{"compound": "NbNiAl2", "space_group": "Pmmn", "system": "at the lattice parameters of NbNiCu2", "method": "N12", "electronic DOS in a window of about ±0.2 eV centered on the Fermi energy [states/eV per atom]": 0.689}
{"compound": "Pd5ZnSe", "space_group": "P4/mmm", "method": "HSE06", "electronic DOS in a window of about ±0.2 eV centered on the Fermi energy [states/eV per atom]": 0.194}
{"compound": "YGe3", "space_group": "Cmcm", "system": "under uniaxial strain of -2% in the [010] direction", "method": "HSE06", "electronic DOS in a window of about ±0.2 eV centered on the Fermi energy [states/eV per atom]": 0.268, "E(ε) − E(0) [meV atom⁻¹]": 3.374, "uniaxial stress (tension positive) [GPa]": -2.591}
{"compound": "Si2Al3", "space_group": "R-3m", "method": "r2SCAN-L", "electronic DOS in a window of about ±0.2 eV centered on the Fermi energy [states/eV per atom]": 0.384}
{"compound": "AgHg2GaO4", "space_group": "I-42m", "method": "LDA (VWN)", "electronic DOS in a window of about ±0.2 eV centered on the Fermi energy [states/eV per atom]": 0.305}
{"compound": "MgNi2Al", "space_group": "P4/mmm", "system": "under uniaxial strain of +1.5% in the [110] direction", "method": "mBEEF", "electronic DOS in a window of about ±0.2 eV centered on the Fermi energy [states/eV per atom]": 0.523, "average band velocity magnitude at E_F [10⁵ m/s]": 5.050, "E(ε) − E(0) [meV atom⁻¹]": 1.834, "uniaxial stress (tension positive) [GPa]": 3.144}
{"compound": "YTe", "space_group": "P4/nmm", "system": "at the lattice parameters of ScTe", "method": "r2SCAN", "electronic DOS in a window of about ±0.2 eV centered on the Fermi energy [states/eV per atom]": 0.461, "average band velocity magnitude at E_F [10⁵ m/s]": 5.331, "direction-averaged Drude plasma frequency [eV]": 3.881, "Drude plasma frequency for light polarized in the basal plane [eV]": 4.560, "Drude plasma energy ħω_p along the c axis [eV]": 1.901, "direction-averaged ρλ [10⁻¹⁶ Ω m²]": 19.35}
{"compound": "TaVWRu", "space_group": "P4mm", "system": "under uniaxial strain of -3% in the [110] direction", "method": "MS0", "electronic DOS in a window of about ±0.2 eV centered on the Fermi energy [states/eV per atom]": 0.396, "average band velocity magnitude at E_F [10⁵ m/s]": 3.805, "E(ε) − E(0) [meV atom⁻¹]": 13.14, "uniaxial stress (tension positive) [GPa]": -9.251}
{"compound": "SnPtS2Te2", "space_group": "P2/m", "system": "under uniaxial strain of -1.2% in the [100] direction", "method": "LDA", "remark": "doubtful: it relaxed to a cell whose proportions differ from the given one's by over 8%", "electronic DOS in a window of about ±0.2 eV centered on the Fermi energy [states/eV per atom]": 0.308, "E(ε) − E(0) [meV atom⁻¹]": 0.279, "uniaxial stress (tension positive) [GPa]": -0.247}
{"compound": "Ce3CoSn", "space_group": "Pm-3m", "method": "PBEsol+SOC", "electronic DOS in a window of about ±0.2 eV centered on the Fermi energy [states/eV per atom]": 3.814, "maximum spin magnetic moment on a single atom [Bohr magnetons]": 0.442, "maximum on-site orbital magnetic moment (absolute value) [Bohr magnetons]": 0.300}
{"compound": "β-Nb2N", "method": "PBEsol", "electronic DOS in a window of about ±0.2 eV centered on the Fermi energy [states/eV per atom]": 0.392}
{"compound": "NbHgI4", "space_group": "C2/m", "method": "HSE06+D3(BJ)", "electronic DOS in a window of about ±0.2 eV centered on the Fermi energy [states/eV per atom]": 0.289}
{"compound": "TaPd2Ni", "space_group": "P4/mmm", "system": "-1.2% (001) biaxial strain", "method": "r2SCAN+rVV10", "electronic DOS in a window of about ±0.2 eV centered on the Fermi energy [states/eV per atom]": 1.190, "average band velocity magnitude at E_F [10⁵ m/s]": 2.108, "spin polarization near E_F [%]": 46.33, "maximum spin magnetic moment on a single atom [Bohr magnetons]": 0.311, "E(ε) − E(0) [meV atom⁻¹]": 4.436, "average in-plane stress (tensile positive) [GPa]": -4.231}
{"compound": "WAlO4", "space_group": "Cmmm", "method": "LDA", "electronic DOS in a window of about ±0.2 eV centered on the Fermi energy [states/eV per atom]": 0.222}
{"compound": "Ta4CuAg2", "space_group": "Cmmm", "method": "r2SCAN+rVV10", "electronic DOS in a window of about ±0.2 eV centered on the Fermi energy [states/eV per atom]": 0.731}
{"compound": "PtAu", "space_group": "Pmmn", "method": "LDA", "electronic DOS in a window of about ±0.2 eV centered on the Fermi energy [states/eV per atom]": 0.983, "average band velocity magnitude at E_F [10⁵ m/s]": 3.717, "energy per atom referenced to the CuPt-type structure [meV atom⁻¹]": 25.42}
{"compound": "B5N2As3", "space_group": "R3m", "method": "PBEsol", "electronic DOS in a window of about ±0.2 eV centered on the Fermi energy [states/eV per atom]": 0.040}
{"compound": "CoAsTe", "space_group": "Pmn21", "method": "PBEsol", "electronic DOS in a window of about ±0.2 eV centered on the Fermi energy [states/eV per atom]": 0.302, "polycrystalline shear modulus in the Voigt-Reuss-Hill approximation [GPa]": 79.99, "VRH Young's modulus [GPa]": 197.7, "direction-averaged ρλ [10⁻¹⁶ Ω m²]": 40.97, "Poisson's ratio (Voigt–Reuss–Hill average)": 0.236, "v_L (polycrystal) [km s⁻¹]": 5.347}
{"compound": "HfAsBi", "space_group": "P4/nmm", "method": "WC", "electronic DOS in a window of about ±0.2 eV centered on the Fermi energy [states/eV per atom]": 0.238}
{"compound": "Cs2HgI", "space_group": "Cmcm", "system": "at the lattice parameters of Cs2HgBr", "method": "BEEF-vdW", "electronic DOS in a window of about ±0.2 eV centered on the Fermi energy [states/eV per atom]": 0.536}
{"compound": "PtSi", "space_group": "P4/nmm", "method": "MS1", "electronic DOS in a window of about ±0.2 eV centered on the Fermi energy [states/eV per atom]": 0.122}
{"compound": "FeB-type HfSi", "space_group": "Pnma", "method": "r2SCAN", "electronic DOS in a window of about ±0.2 eV centered on the Fermi energy [states/eV per atom]": 0.204}
{"compound": "LaMn2Sb2", "space_group": "P-3m1", "method": "PBEsol", "remark": "doubtful", "electronic DOS in a window of about ±0.2 eV centered on the Fermi energy [states/eV per atom]": 0.602}
{"compound": "IrRh2Zn", "space_group": "I4/mmm", "method": "HSE06", "electronic DOS in a window of about ±0.2 eV centered on the Fermi energy [states/eV per atom]": 0.458, "average band velocity magnitude at E_F [10⁵ m/s]": 5.198}